First-principles data

## InGa3O6 [Cm, #8], neutral Ga vacancy (VGa) (site 1 of 3), 30-atom supercell
PBE results
mean outward displacement of first-shell atoms from the defect site: 0.309 angstrom
max. displacement of host atoms: 0.773 angstrom

## Cd2MgS3 [P3m1, #156], neutral Mg vacancy (VMg), 24-atom supercell
PBEsol results
mean outward displacement of first-shell atoms from the defect site: 0.014 angstrom
max. displacement of host atoms: 0.168 angstrom

## AgLi5AlSn [R3m], neutral Li vacancy (next to 3 Ag, 3 Al, 7 Li and 1 Sn), 32-atom cell
PBEsol results
mean outward displacement of first-shell atoms from the defect site: -0.055 angstrom
max. displacement of host atoms: 0.208 angstrom

## SiO2 [Fddd, #70], neutral O vacancy (VO) (site 2 of 2), 36-atom supercell
r2SCAN results
mean outward displacement of first-shell atoms from the defect site: -0.277 angstrom
max. displacement of host atoms: 0.279 angstrom

## MnS [Fm-3m, #225], neutral S vacancy (VS), 32-atom supercell
LDA results
mean outward displacement of first-shell atoms from the defect site: -0.588 angstrom
max. displacement of host atoms: 0.588 angstrom

## K4ZnAs2 [R-3m, #166], neutral As on the Zn site (AsZn), 28-atom supercell
PBE results
mean outward displacement of first-shell atoms from the defect site: -0.143 angstrom
max. displacement of host atoms: 0.326 angstrom

## ilmenite-type MnGeO3, neutral Ge vacancy (VGe), 40-atom supercell
PBEsol results
mean outward displacement of first-shell atoms from the defect site: 0.227 angstrom
max. displacement of host atoms: 0.426 angstrom

## Al2AsSb [P-4m2], neutral Al vacancy (next to 2 As and 2 Sb), 32-atom cell
PBE results
mean outward displacement of first-shell atoms from the defect site: -0.224 angstrom
max. displacement of host atoms: 0.319 angstrom